First-principles data

compound; case; functional; remark; result
Mo thermal ALD on Mo(111) with MoCl₄ as the precursor and H₂ as the co-reactant; doses: 10 Pa for 2 s then 100 Pa for 10 s, with 5 s purges; a mean-field microkinetic model on rev-vdW-DF2 (worse than guessing on published processes); "this model missed its lab check; self-limited growth"; "net growth per cycle (GPC) of Mo at 200 °C 0.16 atoms/nm²; net growth per cycle (GPC) of Mo at 300 °C 0.48 atoms/nm²; net growth per cycle (GPC) of Mo at 400 °C 0.90 atoms/nm²"
reduced-density amorphous InGaZnO₄ (ρ = 5.53 g cm⁻³); "O atom (bonded to 1 In, 1 Ga and 1 Zn; 2.75 Å from the defect) at an O vacancy holding two H (charge 0; as two H on metals; the missing O was bonded to 1 Ga and 2 Zn; nearest metals Zn at 1.7 Å, Ga at 2.2 Å, Zn at 2.6 Å, Zn at 3.3 Å and Ga at 3.7 Å)"; r²SCAN; "not checked against measurements; a learned potential made the glass; includes a lasting rearrangement of the glass; with the core hole its sign may differ"; "initial-state ΔBE(O 1s) vs. the O mean in the defect-free film -0.76 eV; O 1s binding energy shift in the initial-state approximation, relative to the same atom without the defect -0.28 eV"